Simulation summary

| Formula | Space group | Theory | Result |
|---|---|---|---|
| tetragonal ScPd5Al2 | I4/mmm | r²SCAN | quadrupole coupling size (Al) 2.70 MHz; highest NQR line (Al) 0.810 MHz |
| monoclinic C5H3BrOS | P2_1/c | r2SCAN+rVV10 shifted to the HSE06 gap | refractive index at long wavelengths 1.92; electronic permittivity 3.67; refractive index at 589 nm 2.00; birefringence at long wavelengths 0.365; birefringence at 589 nm 0.422; Abbe number 14 |
| La2Cu4Zn5 | Fmmm | r²SCAN | elastic constant (C44) 44.9 GPa; elastic constant (C55) 48.7 GPa; elastic constant (C66) 36.3 GPa |
| tetragonal Ti2Mn3Al | P4/mmm | r²SCAN | absorption of a small sphere in water (400 to 700 nm) 14 μm²/μm³; absorption of a small sphere in water (700 to 1350 nm) 6.2 μm²/μm³ |